Rb4Au7Sn2 [R-3m] was studied in r²SCAN, where its unscreened plasma energy of free electrons equals 2.43 eV, its least unscreened plasma energy over polarisations equals 2.14 eV, its sunlight absorbed by an opaque piece equals 58 %, its daylight through a 10 nm film equals 37 %, its width of hyperbolic range equals 0.00 eV and its mean interband ε2 from 800 to 2500 nm equals 12.
tetragonal Ca2Pd4InAs3 [#115] was studied in r²SCAN, where its unscreened plasma energy of free electrons equals 4.15 eV, its least unscreened plasma energy over polarisations equals 3.80 eV, its lowest plasmon equals 13.61 eV, its plasmonic quality −ε1/ε2 at 633 nm equals 0.70, its sunlight absorbed by an opaque piece equals 41 % and its daylight through a 10 nm film equals 48 %.
BaCu2As2 [I4/mmm] was studied in r²SCAN, where its unscreened plasma energy of free electrons equals 4.32 eV, its least unscreened plasma energy over polarisations equals 3.37 eV, its lowest plasmon equals 1.62 eV, its width of clear window above plasmon equals 0.00 eV, its sunlight absorbed by an opaque piece equals 49 % and its daylight through a 10 nm film equals 62 %.
Within r²SCAN, orthorhombic MgPtGa2 [#63] is found to have a unscreened plasma energy of free electrons of 6.28 eV, a least unscreened plasma energy over polarisations of 4.65 eV, a lowest plasmon of 14.72 eV, a plasmonic quality −ε1/ε2 at 633 nm of 0.64, a sunlight absorbed by an opaque piece of 33 % and a daylight through a 10 nm film of 33 %.
monoclinic Pt5Zn [#12] was studied in r²SCAN, where its unscreened plasma energy of free electrons equals 5.88 eV, its least unscreened plasma energy over polarisations equals 4.32 eV, its plasmonic quality −ε1/ε2 at 633 nm equals 0.86, its sunlight absorbed by an opaque piece equals 25 %, its daylight through a 10 nm film equals 21 % and its width of hyperbolic range equals 0.00 eV.
Within r²SCAN, Heusler Rh2CuSn is found to have a unscreened plasma energy of free electrons of 5.10 eV, a lowest plasmon of 18.87 eV, a plasmonic quality −ε1/ε2 at 633 nm of 0.13, a sunlight absorbed by an opaque piece of 43 %, a daylight through a 10 nm film of 27 % and a mean interband ε2 from 800 to 2500 nm of 22.
tetragonal Tm2CdGe2 [#127] was studied in r²SCAN, where its unscreened plasma energy of free electrons equals 3.13 eV, its least unscreened plasma energy over polarisations equals 2.90 eV, its lowest plasmon equals 15.07 eV, its sunlight absorbed by an opaque piece equals 50 %, its daylight through a 10 nm film equals 22 % and its width of hyperbolic range equals 0.00 eV.
orthorhombic Ba2Ag3Au [#69] was studied in r²SCAN, where its unscreened plasma energy of free electrons equals 3.90 eV, its least unscreened plasma energy over polarisations equals 3.19 eV, its lowest plasmon equals 7.42 eV, its plasmonic quality −ε1/ε2 at 633 nm equals 0.56, its sunlight absorbed by an opaque piece equals 45 % and its daylight through a 10 nm film equals 41 %.
CaYS2 [P63/mmc] was studied in r²SCAN, where its unscreened plasma energy of free electrons equals 4.04 eV, its least unscreened plasma energy over polarisations equals 3.89 eV, its lowest plasmon equals 2.09 eV, its width of clear window above plasmon equals 0.00 eV, its plasmonic quality −ε1/ε2 at 633 nm equals 0.25 and its sunlight absorbed by an opaque piece equals 54 %.
La2Pd4ZnAl3 [P-4m2] was studied in r²SCAN, where its unscreened plasma energy of free electrons equals 4.09 eV, its least unscreened plasma energy over polarisations equals 2.74 eV, its lowest plasmon equals 11.89 eV, its plasmonic quality −ε1/ε2 at 633 nm equals 0.68, its sunlight absorbed by an opaque piece equals 34 % and its daylight through a 10 nm film equals 36 %.
Within r²SCAN, tetragonal Nb4NiSi [#97] is found to have a unscreened plasma energy of free electrons of 2.65 eV, a lowest plasmon of 19.85 eV, a sunlight absorbed by an opaque piece of 41 %, a daylight through a 10 nm film of 18 %, a width of hyperbolic range of 0.00 eV and a mean interband ε2 from 800 to 2500 nm of 51.
YFe3Si2 [P63/mmc] was studied in r²SCAN, where its unscreened plasma energy of free electrons equals 4.04 eV, its least unscreened plasma energy over polarisations equals 2.78 eV, its lowest plasmon equals 17.14 eV, its plasmonic quality −ε1/ε2 at 633 nm equals 0.11, its sunlight absorbed by an opaque piece equals 44 % and its daylight through a 10 nm film equals 29 %.
Within r²SCAN, tetragonal Sc2TiPd9 [#123] is found to have a unscreened plasma energy of free electrons of 3.88 eV, a lowest plasmon of 9.17 eV, a sunlight absorbed by an opaque piece of 43 %, a daylight through a 10 nm film of 14 %, a width of hyperbolic range of 0.00 eV and a mean interband ε2 from 800 to 2500 nm of 15.
Within r²SCAN, hexagonal Mg6AuGa2 [#189] is found to have a unscreened plasma energy of free electrons of 5.19 eV, a least unscreened plasma energy over polarisations of 4.68 eV, a lowest plasmon of 11.25 eV, a plasmonic quality −ε1/ε2 at 633 nm of 0.97, a sunlight absorbed by an opaque piece of 24 % and a daylight through a 10 nm film of 16 %.
orthorhombic Sc2AgZn3 [#69] was studied in r²SCAN, where its unscreened plasma energy of free electrons equals 4.78 eV, its least unscreened plasma energy over polarisations equals 3.92 eV, its lowest plasmon equals 6.83 eV, its plasmonic quality −ε1/ε2 at 633 nm equals 0.67, its sunlight absorbed by an opaque piece equals 38 % and its daylight through a 10 nm film equals 39 %.
tetragonal BaZnGaAl2 [#107] was studied in r²SCAN, where its unscreened plasma energy of free electrons equals 4.57 eV, its least unscreened plasma energy over polarisations equals 3.06 eV, its lowest plasmon equals 11.80 eV, its sunlight absorbed by an opaque piece equals 42 %, its daylight through a 10 nm film equals 17 % and its width of hyperbolic range equals 0.00 eV.
tetragonal Y2Pt3GaSi4 [#115] was studied in r²SCAN, where its unscreened plasma energy of free electrons equals 4.91 eV, its least unscreened plasma energy over polarisations equals 2.76 eV, its lowest plasmon equals 17.46 eV, its sunlight absorbed by an opaque piece equals 45 %, its daylight through a 10 nm film equals 29 % and its width of hyperbolic range equals 0.00 eV.
trigonal SrLa3Pd8 [#156] was studied in r²SCAN, where its unscreened plasma energy of free electrons equals 2.44 eV, its lowest plasmon equals 8.88 eV, its sunlight absorbed by an opaque piece equals 44 %, its daylight through a 10 nm film equals 22 %, its width of hyperbolic range equals 0.00 eV and its mean interband ε2 from 800 to 2500 nm equals 37.
Within r²SCAN, CaLaPd8B2 [P6/mmm] is found to have a unscreened plasma energy of free electrons of 4.08 eV, a least unscreened plasma energy over polarisations of 3.54 eV, a lowest plasmon of 22.77 eV, a plasmonic quality −ε1/ε2 at 633 nm of 0.11, a sunlight absorbed by an opaque piece of 42 % and a daylight through a 10 nm film of 27 %.
trigonal Ti6Al2O [#164] was studied in r²SCAN, where its unscreened plasma energy of free electrons equals 1.48 eV, its least unscreened plasma energy over polarisations equals 1.25 eV, its lowest plasmon equals 15.95 eV, its sunlight absorbed by an opaque piece equals 44 %, its daylight through a 10 nm film equals 25 % and its width of hyperbolic range equals 0.00 eV.
Within r2SCAN+U, cubic Ba2NiReO6 [#225] is found to have a unscreened plasma energy of free electrons of 1.19 eV, a lowest plasmon of 0.79 eV, a width of clear window above plasmon of 2.39 eV, a sunlight absorbed by an opaque piece of 81 %, a daylight through a 10 nm film of 92 % and a mean interband ε2 from 800 to 2500 nm of 0.09.
cubic Rh6Zn2B [#225] was studied in r²SCAN, where its unscreened plasma energy of free electrons equals 5.09 eV, its lowest plasmon equals 19.83 eV, its plasmonic quality −ε1/ε2 at 633 nm equals 0.97, its sunlight absorbed by an opaque piece equals 26 %, its daylight through a 10 nm film equals 26 % and its mean interband ε2 from 800 to 2500 nm equals 73.
RhPtCuSn [F-43m] was studied in r²SCAN, where its unscreened plasma energy of free electrons equals 5.77 eV, its lowest plasmon equals 18.64 eV, its plasmonic quality −ε1/ε2 at 633 nm equals 0.34, its sunlight absorbed by an opaque piece equals 42 %, its daylight through a 10 nm film equals 36 % and its mean interband ε2 from 800 to 2500 nm equals 21.
cubic TbSb [#225] was studied in r2SCAN+rVV10, where its unscreened plasma energy of free electrons equals 2.44 eV, its lowest plasmon equals 15.22 eV, its sunlight absorbed by an opaque piece equals 60 %, its daylight through a 10 nm film equals 36 % and its mean interband ε2 from 800 to 2500 nm equals 10.
Within r²SCAN, CaCu2P4 [Fddd] is found to have a unscreened plasma energy of free electrons of 1.55 eV, a least unscreened plasma energy over polarisations of 1.40 eV, a lowest plasmon of 17.49 eV, a sunlight absorbed by an opaque piece of 62 %, a daylight through a 10 nm film of 32 % and a width of hyperbolic range of 0.00 eV.
orthorhombic Fe3Ge [#59] was studied in r²SCAN, where its unscreened plasma energy of free electrons equals 5.12 eV, its least unscreened plasma energy over polarisations equals 4.70 eV, its lowest plasmon equals 18.97 eV, its plasmonic quality −ε1/ε2 at 633 nm equals 0.12, its sunlight absorbed by an opaque piece equals 38 % and its daylight through a 10 nm film equals 25 %.
Within r²SCAN, monoclinic Mg2CuSi2 [#12] is found to have a unscreened plasma energy of free electrons of 4.61 eV, a least unscreened plasma energy over polarisations of 3.53 eV, a lowest plasmon of 15.73 eV, a sunlight absorbed by an opaque piece of 46 %, a daylight through a 10 nm film of 21 % and a width of hyperbolic range of 0.16 eV.
Within r²SCAN, tetragonal TiPd4In3 [#123] is found to have a unscreened plasma energy of free electrons of 4.42 eV, a least unscreened plasma energy over polarisations of 3.86 eV, a lowest plasmon of 12.07 eV, a sunlight absorbed by an opaque piece of 42 %, a daylight through a 10 nm film of 19 % and a width of hyperbolic range of 0.00 eV.
tetragonal CaMnBi2 [#129] was studied in r2SCAN+rVV10, where its unscreened plasma energy of free electrons equals 4.60 eV, its least unscreened plasma energy over polarisations equals 0.34 eV, its lowest plasmon equals 13.83 eV, its sunlight absorbed by an opaque piece equals 49 %, its daylight through a 10 nm film equals 38 % and its width of hyperbolic range equals 0.96 eV.
tetragonal Ir2HfIn [#139] was studied in r²SCAN, where its unscreened plasma energy of free electrons equals 5.40 eV, its least unscreened plasma energy over polarisations equals 2.39 eV, its lowest plasmon equals 2.23 eV, its width of clear window above plasmon equals 0.00 eV, its sunlight absorbed by an opaque piece equals 44 % and its daylight through a 10 nm film equals 21 %.
rhombohedral Cs4AgSb2Cl12 [#166] was studied in r2SCAN+rVV10, where its unscreened plasma energy of free electrons equals 1.10 eV, its least unscreened plasma energy over polarisations equals 0.60 eV, its lowest plasmon equals 1.01 eV, its width of clear window above plasmon equals 2.13 eV, its sunlight absorbed by an opaque piece equals 86 % and its daylight through a 10 nm film equals 97 %.
Within r²SCAN, Hf3AuN [Cmcm] is found to have a unscreened plasma energy of free electrons of 3.50 eV, a least unscreened plasma energy over polarisations of 2.79 eV, a lowest plasmon of 15.71 eV, a sunlight absorbed by an opaque piece of 48 %, a daylight through a 10 nm film of 24 % and a width of hyperbolic range of 0.00 eV.